Calculated properties

| Formula | System | Theory | Remark | Result |
|---|---|---|---|---|
| amorphous SiCN:H with a hydrogen content of 39 at.% (simulation cell Si36N22C28H54) | reaction Si-C + HBr → Si-Br + H-C of one molecule with one Si-C bond, at one 1.87 Å bond picked for a low product, with the attacked Si bonded to 1 H, 1 N and 2 C, and the leaving C to 4 Si at angles of 104°, 108° and 129° to the bond, at the transition state | r2SCAN+rVV10 | the glass is a bond-switching model; the highest of 2 saddles | Bader charge on the attacked Si atom 2.80 e; net atomic charge of the leaving C from Bader analysis -2.57 e; Bader charge on the Br atom of the molecule -0.48 e; q_Bader(transferred H) 0.24 e |
| amorphous organosilicate dielectric (SiCOH) averaging 0.67 methyl groups per silicon atom (simulated as Si27C18O45H54) | reaction Si-O + HF → Si-F + H-O of one molecule with one Si-O bond, at one 1.63 Å bond picked for a low transition state, with the attacked Si bonded to 3 O and 1 C, and the leaving O to 2 Si at an angle of 134° to the bond, in the product | r2SCAN+rVV10 | the glass is a bond-switching model | Bader charge on the attacked Si atom 3.15 e; net atomic charge of the leaving O from Bader analysis -1.46 e; Bader charge on the F atom of the molecule -0.86 e; q_Bader(transferred H) 0.65 e |